monoclinic HfO2 (P21/c), Al on Hf's site next to Ca on Hf's site by HSE06 -> binding energy (positive if they attract) (Fermi level at mid-gap) -0.02 eV, binding energy (positive if they attract) (Fermi level at the conduction band's bottom) -0.02 eV
monoclinic ordered Hf0.5Zr0.5O2 (Pc), Ga–Al defect pair (GaHf–AlHf), an ordered alloy by r2SCAN (remark: the host may rearrange around Al_Hf–Ga_Hf(0)) -> binding energy (positive if they attract) (Al_Hf(0) + Ga_Hf(0) → Al_Hf–Ga_Hf(0)) 1.26 eV
α-quartz silica, Na–Zr defect pair (Na_i–Zr_Si) by HSE06 (remark: the host may rearrange around Zr_Si–Na_i(-1); the host may rearrange around Na_i(-1)) -> binding energy (positive if they attract) (Fermi level at the conduction band's bottom) 0.83 eV
beta-gallium oxide, Li–F defect pair (LiGa–FO) by HSE06 -> binding energy (positive if they attract) (Fermi level at the host's own trapped hole's level) 0.33 eV, binding energy (positive if they attract) (Fermi level at mid-gap) 1.65 eV, binding energy (positive if they attract) (Fermi level at the conduction band's bottom) 1.65 eV, binding energy (positive if they attract) (between neutral defects) 4.22 eV
GaN (gallium nitride), vacancy–C defect pair (VGa–CN) by HSE06 (remark: C_N–v_Ga(0) can rearrange into a lower defect; C_N–v_Ga can rearrange into a lower defect) -> binding energy (positive if they attract) (C_N(0) + v_Ga(0) → C_N–v_Ga(0)) 2.85 eV
zinc-blende InP (F-43m), C on P's site next to P on In's site by HSE06 -> binding energy (positive if they attract) (C_P(-1) + P_In(+2) → C_P–P_In(+1)) 0.92 eV, binding energy (positive if they attract) (C_P(-1) + P_In(+1) → C_P–P_In(0)) 0.62 eV, binding energy (positive if they attract) (C_P(-1) + P_In(0) → C_P–P_In(-1)) 0.39 eV
sinoite (disilicon dinitride oxide), vacancy–B defect pair (VO–BSi) by r2SCAN -> binding energy (positive if they attract) (B_Si(-1) + v_O(+2) → B_Si–v_O(+1)) 4.17 eV, binding energy (positive if they attract) (B_Si(0) + v_O(0) → B_Si–v_O(0)) 2.81 eV, binding energy (positive if they attract) (B_Si(-1) + v_O(0) → B_Si–v_O(-1)) 0.12 eV
cubic Y2O3 (Ia-3), Al on Y's site next to a vacancy of O by r2SCAN -> binding energy (positive if they attract) (Al_Y(0) + v_O(+2) → Al_Y–v_O(+2)) 1.16 eV, binding energy (positive if they attract) (Al_Y(0) + v_O(+1) → Al_Y–v_O(+1)) 0.69 eV, binding energy (positive if they attract) (Al_Y(0) + v_O(0) → Al_Y–v_O(0)) 0.38 eV, binding energy (positive if they attract) (Al_Y(-1) + v_O(0) → Al_Y–v_O(-1)) 0.49 eV, binding energy (positive if they attract) (Al_Y(-1) + v_O(-1) → Al_Y–v_O(-2)) 0.42 eV